Computed values

| Formula | Functional | Shortest bond from adsorbate C to surface Mo [Å] | Longest C-C bond length within the adsorbate [Å] |
|---|---|---|---|
| CHCHCHCHCCH adsorbed on the Mo(111) surface | rev-vdW-DF2 | 2.16 | 1.46 |